Simulation summary

We ran RPBE on S diffusion along the Σ7 (21-30)[0001] symmetric tilt grain boundary in hcp Ru (remark: the same calculation in r2SCAN missed its lab check) and found that its segregation energy relative to the most stable site in bulk Ru (negative = favourable) is -2.24 eV.